crystal	symmetry	theory	atomic volume [Å³/atom]
orthorhombic ordered Ga0.25Al0.75P0.5As0.5	Amm2, No. 38	GFN1-xTB (tight binding)	21.8
tetragonal Au4 Cu3	I4/mmm, No. 139	DFT (r2SCAN)	15.0